Computed values

Q: What does ωB97M-V//PBE0-D3(BJ) give for the gas-phase reaction InH2(iBu) → InH3 + Me2C=CH2 (remark: not checked against measurements)?
A: The enthalpy of activation at 298 K (one step) is 126.5 kJ/mol, the Gibbs free energy of activation at 298 K and 1 bar (one step) is 131 kJ/mol, the Gibbs free energy of activation at 500 K and 1 bar (one step) is 133 kJ/mol and the Gibbs free energy of activation at 700 K and 1 bar (one step) is 134 kJ/mol.

Task: estimate the RPBE//PBE0-D3(BJ) result for the gas-phase reaction Hhfac → CF3CCC(CF3)O + H2O (Hhfac: hexafluoroacetylacetone (enol), hfac: hexafluoroacetylacetonate) (remark: the same calculation in ωB97M-V missed its lab check on main-group barriers).
Answer: activation enthalpy at 298 K (one step) 331.2 kJ/mol

Q: What does r2SCAN-D4//ωB97X-D3(BJ) give for the gas-phase oxidative addition PtCl2(CO) + CH3OH → PtH(CH3O)Cl2(CO) (remark: the same calculation in ωB97M-V missed its lab check on activation energies)?
A: The Δ‡H at 298 K (singlet PES, referenced to separated reactants) is 40.5 kJ/mol.

Task: estimate the PBE0-D3(BJ) result for the gas-phase reaction Si(iBu)Cl3 → SiHCl3 + Me2C=CH2 (remark: not checked against measurements).
Answer: enthalpy of activation at 298 K (one step) 276.5 kJ/mol and entropy of activation at 298 K and 1 bar (one step) -11 J/(mol K)

Task: estimate the ωB97M-V//ωB97X-D3(BJ) (ωB97X-V for some structures) result for the gas-phase oxidative addition MoCp(CO)(NO) + CH3OH → MoH(CH3O)Cp(CO)(NO) (remark: this method missed its lab check on activation energies).
Answer: Δ‡H at 298 K (singlet PES, referenced to separated reactants) -1.2 kJ/mol

Q: What does ωB97M-V//PBE0-D3(BJ) give for the gas-phase reaction SiCl3(NEt2) → SiCl3(NHEt) + C2H4 (remark: not checked against measurements)?
A: The enthalpy of activation at 298 K (one step) is 307.3 kJ/mol, the Gibbs free energy of activation at 298 K and 1 bar (one step) is 306 kJ/mol, the Gibbs free energy of activation at 500 K and 1 bar (one step) is 305 kJ/mol and the Gibbs free energy of activation at 700 K and 1 bar (one step) is 304 kJ/mol.

Q: What does PW6B95-D3(BJ)//ωB97X-D3(BJ) give for the gas-phase oxidative addition of CH3OH to Ir(acac)(CO)2 to give IrH(CH3O)(acac)(CO)2 (acac: acetylacetonate) (remark: the same calculation in ωB97M-V missed its lab check on activation energies)?
A: The Δ‡H at 298 K (singlet PES, referenced to separated reactants) is 178.0 kJ/mol.

Q: What does PW6B95-D3(BJ)//ωB97X-D3(BJ) give for AlF3 + SiH2Cl2 → Al(SiHCl2)F2 + HF (silylation, gas phase) (remark: not checked against measurements; the saddle lies below the separated products)?
A: The Δ‡H at 298 K (singlet PES, referenced to separated reactants) is 159.0 kJ/mol.

Q: What does ωB97M-V//ωB97X-D3(BJ) give for the gas-phase addition MoO2F2 + N2H4 → MoO(NH2NH)(OH)F2 (remark: not checked against measurements)?
A: The Δ‡H at 298 K (singlet PES, referenced to separated reactants) is 55.6 kJ/mol.

Q: What does r2SCAN-D4//PBE0-D3(BJ) give for the gas-phase reaction SiMe3Et → SiHMe3 + C2H4 (remark: not checked against measurements)?
A: The enthalpy of activation at 298 K (one step) is 360.6 kJ/mol.

Task: estimate the RPBE//PBE0-D3(BJ) result for the gas-phase reaction MoO2(acac)2 → MoO2(CH3C(O)CHC(CH2)O) + Hacac (Hacac: acetylacetone (enol), acac: acetylacetonate) (remark: the same calculation in ωB97M-V missed its lab check on main-group barriers).
Answer: activation enthalpy at 298 K (one step) 174.7 kJ/mol

Q: What does CCSD(T)//PBE0-D3(BJ) give for the gas-phase reaction Mo(EtCp)(CO)2(NO) + H2 → MoH(CO)2(NO) + EtCpH (remark: not checked against measurements; the saddle lies below the separated products; oxidative addition wasn't searched)?
A: The one-step barrier height in enthalpy at 298 K with respect to the free reactants is 254.1 kJ/mol.

Task: estimate the PBE0-D3(BJ) result for the gas-phase reaction Zn(C2H5)(dmap) → ZnH(C2H5) + CH3N(CH3)CH2C(CH3)O (dmap: 1-dimethylamino-2-propoxide) (remark: the same calculation in ωB97M-V missed its lab check on main-group barriers; the saddle lies below the separated products).
Answer: activation enthalpy at 298 K (one step) 139.8 kJ/mol and activation entropy at 298 K and 1 bar (one step) 0 J/(mol K)

Task: estimate the CCSD(T)//PBE0-D3(BJ) result for the gas-phase reaction SnH3(NEtMe) → SnH3(NHMe) + C2H4 (remark: not checked against measurements).
Answer: enthalpy of activation at 298 K (one step) 257.9 kJ/mol

Task: estimate the PW6B95-D3(BJ)//ωB97X-D3(BJ) result for gas-phase ligand exchange between MoCl5 and SiH(CH3)3 to form MoHCl4 and SiCl(CH3)3 (remark: not checked against measurements).
Answer: H(TS) − H(separated reactants) at 298 K on the doublet (S = 1/2) surface 11.0 kJ/mol

Task: estimate the PBE0-D3(BJ)//ωB97X-D3(BJ) result for the gas-phase protolysis MoCp(CO)2(NO) + HCOOH → Mo(HCOO)(CO)2(NO) + CpH (remark: the same calculation in ωB97M-V missed its lab check on activation energies).
Answer: Δ‡H at 298 K (singlet PES, referenced to separated reactants) 116.4 kJ/mol